First-principles data

Q: What does PBE+D3(BJ) give for W2MoS6 (Cm)?
A: The lattice parameter along the a axis is 15.09 angstrom, the lattice parameter b is 3.155 angstrom, the cell length c is 7.033 angstrom, the ρ_calc is 6.999 g/cc, the ⟨d_NN⟩ is 2.403 angstrom and the lattice parameter β (conventional cell) is 111.7 °.

Q: What does WC+SOC give for CsScBrCl2 (P4/mmm)?
A: The average DOS within approximately ±0.4 eV of the Fermi level is 0.512 states/eV per atom.

Task: estimate the GGA-PBEsol result for a (0 1 0)-oriented ordered In0.2Ga0.8P0.2Sb0.8 surface (Cm) (thickness t = 4.3 Å).
Answer: E_surf 0.45 J m⁻²

Q: What does MACE-MPA-0+D3(BJ) (machine-learned potential) give for the point defect V(O) (q = 0) (next to 2 Mg and 2 Zn) in ordered Mg0.25Zn0.75O (Amm2) (32-site supercell, all Δμ = 0 relative to the elemental phases)?
A: The formation enthalpy is 5.38 eV.

Q: What does PBE+D3 give for elemental silver (Ag) (Fm-3m)?
A: The average DOS within approximately ±0.2 eV of the Fermi level is 0.258 states/eV per atom and the average Fermi velocity is 14.45 10⁵ m/s.

Task: estimate the LDA result for Ga substituting for Sn in SnSi7 (R3) (1 in 4).
Answer: theoretical E_LUMO − E_HOMO 0.000 eV

Q: What does LDA give for the (0 0 1) surface of sodium tetrahydroborate (NaBH4) (P42/nmc) (thickness t = 8.7 Å) (remark: doubtful: it includes the strain energy of another functional's geometry)?
A: The E_surf is 0.30 J m⁻².

Q: What does GGA-PBE give for the point defect Sb(Se) (site 3 of 4) in ordered W0.5Mo0.5SeTe (Pm) (6.25% Sb doping)?
A: The average DOS within approximately ±0.4 eV of the Fermi level is 0.305 states/eV per atom.

Task: estimate the GGA-PBEsol result for Pb3Zr2TiO9 (Pm).
Answer: heat of formation -2.51 eV per atom

Task: estimate the GGA-PBEsol result for GaScO3 (Cm).
Answer: Sc–neighbour distance averaged over the 4 closest atoms 2.026 angstrom

Task: estimate the GGA-PBE result for BaCu2Ga (R-3m).
Answer: mean atomic volume 23.3 Å³ per atom

Task: estimate the GGA-PBEsol result for a (100) slab of titanium monosilicide (TiSi) (thickness ~7 Å, Ta replacing the outermost Ti atoms).
Answer: average DOS within approximately ±0.2 eV of the Fermi level 0.691 states/eV per atom

Q: What does SevenNet-0 (machine-learned potential) give for Ni3SnPbS2 (R-3m)?
A: The modulus of rigidity (Hill average) is 20.80 GPa, the E_VRH is 55.44 GPa, the elastic constant C11 is 91.93 GPa, the elastic constant C12 is 48.22 GPa, the elastic constant C13 is 43.33 GPa and the elastic constant C33 is 59.71 GPa.

Q: What does GGA-PBEsol give for Si5C (Imm2)?
A: The mean atomic volume is 16.3 Å³ per atom.

Task: estimate the PBE0@PBE result for a (10-10)-oriented wurtzite zinc(II) oxide surface (P63mc) (thickness t = 8.5 Å).
Answer: theoretical minimum direct energy gap 3.375 eV
In the lab, bulk ZnO (P63mc) shows a band gap of 3.2 eV (300 K).

Q: What does SCAN give for ordered Sn0.5Ge0.5Se (Cmc21)?
A: The theoretical bandgap energy is 0.45 eV.